Calculated properties

r2SCAN+rVV10 run on alpha-quartz SiO2 in P3221, no. 154 finished: frequency of the lowest-lying optic mode at the zone centre = 136 cm⁻¹, highest zone-centre phonon wavenumber with the longitudinal-optical (LO) correction = 1240 cm⁻¹
r2SCAN+rVV10 run on Si2N3H in Cmc21, no. 36 finished: frequency of the lowest-lying optic mode at the zone centre = 215 cm⁻¹, highest zone-centre phonon wavenumber with the longitudinal-optical (LO) correction = 3454 cm⁻¹